First-principles data

4H-SiC [P63mc], Cl on C's site next to interstitial H, on the hexagonal site of C, net spin 0 μB at charge 0 and 1 μB at charge -1 / HISS (remark: a lower electronic state was found; the carrier changes its orbital on the way; depends on the cell's size; such barriers missed their lab check, and real ones can be far lower) / classical electron trapping barrier from configuration-coordinate potential energy curves, defect charge 0 before capture: 0.06 eV / activation barrier for capture of an electron at charge 0, Marcus model: 0.05 eV
bare ZnO(10$\bar{1}$0) in the wurtzite structure, ordered monolayer of the thiol C7H8S (R-SH → RS* + H*, R = benzyl, H* on a surface anion) / r2SCAN+rVV10 on rev-vdW-DF2 geometries (remark: this kind of calculation missed its lab check) / surface density that minimises the energy per adsorbed molecule (2.39, 2.98 and 3.98 compared): 2.39 molecules/nm²
decomposition of SiH$_3$Cl* to SiH$_2$Cl* + H* over silicon-terminated tetragonal WSi$_2$(112) with preadsorbed chlorine (8.0 atoms/nm²), 1.24 nm² surface supercell / optB88-vdW//rev-vdW-DF2 (remark: not checked against measurements; the surface itself rearranges; the layer rearranges into a lower form than its reference; the layer rearranges into a higher form than its reference, and a lower one may exist; the layer has a lower arrangement that the search missed; may include a further rebuilding of the surface) / ΔE$_{rxn}$ (species adsorbed separately): 0.20 eV
surface obtained from bare a-InGaZnO$_4$ by exchanging 6.0 O per nm² for 2 Cl apiece, removal of one surface atom as InCl3(g), surface unit cell of 1.16 nm² / rev-vdW-DF2//r2SCAN+rVV10 (remark: not checked against measurements; a rebuilt layer, which a real surface needn't reach; an upper bound; one patch of a glass that a learned potential made) / lowest removal energy found among the sites, with any ligands supplied by the surface: 0.77 eV
reaction Al(Me-amd)(C2H5)* → Al(Me-amd)* + C2H5* on Al-terminated Ni2Al3(10-11), Me-amd: N,N'-dimethylacetamidinate / r2SCAN+rVV10//rev-vdW-DF2 (remark: this method puts whole depositions too far uphill) / ΔE$_{rxn}$ (species adsorbed separately): 0.15 eV
interstitial H near the interface of Al2O3 on cation-terminated In0.5Ga0.5As(001), 4.4 Å into the amorphous Al2O3 from interface 1, the upper cation-terminated (001) face of In0.5Ga0.5As against Al2O3, bonded to 1 O at charge +1, bonded to 1 Al at charge -1 / HSE06 (remark: one site in one model) / net spin polarization N↑ − N↓ in charge state -1: 0.00 μ_B / d(H–Al), shortest bond of the H atom, q = -1: 1.587 Å / IAO partial charge on H (charge state -1): -0.23 e
the gas-phase protolysis Sc(acac)3 + HCl → Sc(acac)2Cl + Hacac, Hacac: acetylacetone (enol), acac: acetylacetonate / ωB97M-V//ωB97X-D3(BJ) (remark: this method missed its lab check on transition metals' reaction enthalpies) / ΔH of reaction at 298 K: 31.1 kJ mol⁻¹ / free enthalpy of reaction Δ$_r$G at 100 °C and 1 bar: 14.8 kJ mol⁻¹ / free enthalpy of reaction Δ$_r$G at 200 °C and 1 bar: 10.2 kJ mol⁻¹ / free enthalpy of reaction Δ$_r$G at 300 °C and 1 bar: 5.9 kJ mol⁻¹ / free enthalpy of reaction Δ$_r$G at 400 °C and 1 bar: 1.6 kJ mol⁻¹
GaN(10$\bar{1}$0) passivated with a single NH$_2$ on every outermost Ga and a single H on every outermost N, etch step *NH + HBr(g) → Br (held as an anion, near the surface but with no covalent bond to it) + *NH-H (HBr splitting its H-Br bond), 0.99 nm² supercell / r2SCAN+rVV10 (remark: not checked against measurements; a barrierless path may exist; a higher saddle may lie on the way; a lower path may exist; the saddle covers only a later part of the step; the saddle covers only part of the step; the saddle may be that of another motion) / reverse activation energy from an intermediate: 2.25 eV
amorphous In-Zn oxide (In:Zn = 2:1), In atom (bonded to 6 O; to 5 O without the defect; 3.61 Å from the defect) at an O vacancy (charge 0; the missing O was bonded to 3 In and 1 Zn; nearest metals In at 1.2 Å, In at 2.2 Å, In at 2.4 Å, Zn at 2.6 Å and In at 3.6 Å) / HSE06 on r2SCAN geometries (remark: such values missed their lab check, which had only other elements; a learned potential made the glass; it may ionize in a larger cell) / QCC C_Q for In-115: 144 MHz
atomic F on B-precovered Ir(111) (23.3 B/nm²), 1.03 nm² surface supercell / rev-vdW-DF2 (remark: the search may have missed a lower arrangement of the layer) / total net Bader charge summed over the adsorbate atoms: -0.84 e / ΔΦ$_{ads}$: 0.23 eV / highest-frequency harmonic mode of the adsorbate: 719 cm⁻¹
the reaction AlCl2I* → AlCl2* + I* on Al-terminated NiAl(100) / harmonic transition-state theory on rev-vdW-DF2 (remark: this method missed its lab check on barriers) / log10 k$_f$(200 °C) in s⁻¹: 11.0 / log10 k$_f$(300 °C) in s⁻¹: 11.3 / log10 k$_f$(400 °C) in s⁻¹: 11.5 / lg(k$_{rev}$/s⁻¹) at 300 °C, site-normalised, unit coverages: 9.8 / log₁₀ of the surface reaction probability per collision from the gas phase at 300 °C: 0.0
diamond-cubic Ge [Fd$\bar{3}$m], O$_{i}$-F$_{i}$ associate, at the measured lattice, charge +1, Cs symmetry, local vibrational mode: the 3rd highest of 4, mainly a stretch of Ge-F / PBEsol / harmonic wavenumber for a supercell of 64 lattice sites with single-k-point sampling: 435 cm⁻¹
HfO$_2$ (polar orthorhombic, No. 29) doped with Sr and Ta on 6.25% and 12.5% of the cation sites respectively, fully relaxed, single Hf$_{26}$Ta$_4$Sr$_2$O$_{64}$ SQS / r²SCAN (remark: not checked against measurements) / average high-frequency dielectric constant ε$_∞$: 4.76
sapphire (Al$_2$O$_3$), Ge$_{Al}$-Ga$_{Al}$ associate, charge 0, spin 1/2, about C3 symmetry, nucleus: Ga with 6 O at 1.90 to 2.05 Å, part of the defect, 2.79 Å from the atom with the most spin / HSE06 (remark: this charge is never the stable one) / ⁶⁹Ga nuclear quadrupole coupling eQV_zz/h: 11.8 MHz / nuclear quadrupole coupling asymmetry η: 0.00 / atomic spin population (Voronoi partitioning): -0.002 electrons / s contribution to the site's PAW-sphere spin magnetisation: -0.001 electrons / N$_p$↑ − N$_p$↓ in the atom's PAW sphere: -0.001 electrons / integrated d spin density inside the atomic PAW sphere: -0.001 electrons
the reaction Sc(Me-amd)Cp2* → Sc(Me-amd)(Cp)* + (Cp)* on Al/Sc-terminated Al3Sc(111) precovered with 3.4 C2H5 per nm², 2.03 nm² cell, Me-amd: N,N'-dimethylacetamidinate / r2SCAN+rVV10//rev-vdW-DF2 (remark: the same calculation in rev-vdW-DF2 missed its lab check on clean surfaces' barriers) / reaction barrier measured from the adsorbed reactant: 1.14 eV
gaseous GaF(NH2), name: amidofluorogallium / G0W0@ωB97X-D3(BJ)//ωB97X-D3(BJ) (remark: not checked against measurements) / E$_B$ of occupied level 13 (numbered from the HOMO, degenerate levels grouped): 27.4 eV / E$_B$ of occupied level 14 (numbered from the HOMO, degenerate levels grouped): 34.9 eV
interstitial S atom just below the stepped (211) surface of rhodium, S: 1.4 at./nm², strongest-binding site ≤ 2.15 Å deep / rev-vdW-DF2 (remark: this method missed its lab check on pure metals; a host atom moved far off its site) / E$_{abs}$ (S reference: H$_2$S(g) − H$_2$(g), exothermic if < 0): 0.01 eV / energy difference ΔE with respect to S at the surface adsorption site: 2.69 eV
clean ZrN(100), ordered monolayer of the amine C18H39N (R-NH2 → RNH2*, R = octadecyl), Γ = 4.77 molecules nm⁻², 1/cell / optB88-vdW on rev-vdW-DF2 geometries (remark: not checked against measurements; noisy by about 0.05 eV) / φ (uncoated substrate): 2.71 eV
α-Ga$_2$O$_3$, Mn$_{i}$ / HSE06 (remark: a lower state may be missing; this method missed its lab check on levels) / zero-phonon transition energy for hole capture by the q = +2 defect: 2.69 eV / lattice relaxation energy for hole capture by the +2 charge state: 1.63 eV / mean energy of the phonons coupled to hole capture by a centre of charge +2: 64 meV / lower bound on the electron–phonon coupling strength (Huang–Rhys S) for hole capture at defect charge +2: 25.6 / classical barrier ΔE$_b$ for non-radiative hole capture in the +2 charge state: 0.17 eV / emission maximum assuming radiative hole capture by a center of charge +2: 1.06 eV
the aqueous equilibrium [Ir(H2O)6]³⁺ + C2H3N3 ⇌ [Ir(C2H3N3)(H2O)5]³⁺ + H2O, ligand, in any protonation state: 1,2,4-triazole / PBE0-D3(BJ)/SMD//B3LYP-D4 with no outer waters (remark: the same calculation in ωB97M-V/SMD missed its lab check; the method's mean absolute error on like measurements is 10.0 log units) / lg K for complex formation at 25 °C: 12.8
MoCl$_5$ on an otherwise clean Ti(0001) surface, 0.84 intact molecules per nm² / r2SCAN+rVV10 (remark: the slab's magnetism is unchecked; the slab's magnetism is probably much exaggerated; at best metastable, as a reacted form is lower in r2SCAN+rVV10) / change in work function on adsorption (ΔΦ): 0.98 eV / unsigned net spin moment of the adsorbate by Hirshfeld population analysis: 0.16 μ_B
interstitial O near the interface of HfSiO4 on Si(001), 0.7 Å into the Si from interface 2, the lower (001) face of Si against HfSiO4, bonded to 2 Si at charge 0 / r²SCAN (remark: one site in one model; shallow levels aren't counted) / Fermi-level-independent charge state within the band gap of Si: 0.00 e
aqueous cleavage of the Si-N bond of SiCl(OH)2-NHSiH3 (a cluster model of nitride with leftover Cl) by HF with H3PO4, associative mechanism, 3 additional explicit waters, preformed etchant complex at 1 mol/L / r2SCAN-D4/SMD//B3LYP-D4 (remark: this method missed its lab check; ωB97M-V's Si-N barriers are far below those from measured etch rates) / Gibbs free energy barrier at 25 °C (largest rise from the reactants or any preceding minimum): 46.1 kJ mol⁻¹ / log10 of the per-bond transition state theory rate in s⁻¹ at 25 °C with 1 M preformed etchant complex: 4.7
bare Al(111), surface Al atom (bonded to 9 Al, and to C of the adsorbate; 0.3 Å above the adsorbate-free surface's top heavy atom) beside intact adsorbed hexafluorobutadiene, coverage 0.91 per nm² / PBEsol ΔSCF on r2SCAN+rVV10 geometries (remark: its lab check passed, but had no case like this; at best metastable, as a reacted form is lower) / Al 2p3/2 core-level binding energy relative to E$_F$ (calibrated against one experimental peak): 72.59 eV / XPS chemical shift of Al 2p3/2 from the substrate component: -0.06 eV
V_O–H complex near the a-HfO$_2$/a-InGaZnO$_4$ interface, a-InGaZnO$_4$ side of interface 1, d = 0.8 Å / TASK (remark: one site in one model; one charge is only metastable; the passivant doesn't stay bonded at the defect; includes a wider rearrangement of the stack; the same calculation in HSE06 missed its lab check) / thermodynamic charge-state transition energy (+3/+2) measured from the valence band top of amorphous InGaZnO$_4$: 4.03 eV
tetragonal SrTiO$_3$ [I4/mcm], vanadium atom occupying a Ti lattice site, N↑ − N↓ equivalent to 1 μB at q = 0 and 2 μB at q = -1 / r²SCAN (remark: depends on the cell's size; may include a distortion of the host itself; such values missed their lab check) / PL FWHM (0 K, hole capture, initial charge -1): 0.42 eV
wurtzite AlN, Li$_{Al}$-Ge$_{Al}$ associate, charge 0, spin 1/2, about Cs symmetry, nucleus: Al with 4 N at 1.87 to 1.91 Å, 1.89 Å from the atom with the most spin, mean of 2 alike / r2SCAN on HSE06 geometries / e²qQ/h of ²⁷Al: 5.24 MHz / atomic spin population (Voronoi partitioning): -0.005 electrons
a-InGaO (In:Ga = 1:2), O atom (bonded to 1 In and 2 Ga at 1.84 to 2.09 Å), non-defective cell, melt-quench realization 5 / LAK on r2SCAN geometries (remark: such values missed their lab check; a learned potential made the glass) / ¹⁷O quadrupole coupling constant (C_Q): 5.10 MHz
bixbyite Y$_2$O$_3$, Ni$_{Y}$, charge -2, spin 1/2, on the Y site with 6 O at a mean 2.28 Å, about C1 symmetry, nucleus: Y with 6 O at 2.22 to 2.33 Å, 3.24 Å from the atom with the most spin / DD-PBE0 on HSE06 geometries / atomic spin population (Voronoi partitioning): -0.012 electrons
Hf$_{0.5}$Zr$_{0.5}$O$_2$ (polar orthorhombic, No. 29) doped with Sr and Ta on 6.25% and 12.5% of the cation sites respectively, fully relaxed, one Hf$_{13}$Zr$_{13}$Ta$_4$Sr$_2$O$_{64}$ special quasirandom structure (SQS), single-domain, x_1 along the long axis and x_3 along P, with P referenced to fluorite / LDA (remark: not checked against measurements) / C$_{44}$: 81 GPa / C$_{55}$: 81 GPa / C$_{66}$: 114 GPa
F-modified a-HfO$_2$ (O → 2 F, 0.8 per nm²), initially bare, recoil ejection of HfF from the surface, outward-normal kick to the whole HfF group incl. shared ligands, 5 Hf-O and 1 F-Hf bonds to the surface, Hf 1.08 Å below the highest atom, 1.19 nm² cell, 0 K / PBEsol on r2SCAN geometries (remark: not checked against measurements; a learned potential made the glass) / neutral HfF removal energy at frozen geometry: 20.67 eV
gaseous CoCp(chd), name: (1,3-cyclohexadiene)(cyclopentadienyl)cobalt / G0W0@ωB97X-D3(BJ)//ωB97X-D3(BJ) (remark: not checked against measurements) / E$_B$ of occupied level 25 (numbered from the HOMO, degenerate levels grouped): 23.6 eV / E$_B$ of occupied level 26 (numbered from the HOMO, degenerate levels grouped): 26.0 eV / E$_B$ of occupied level 27 (numbered from the HOMO, degenerate levels grouped): 27.0 eV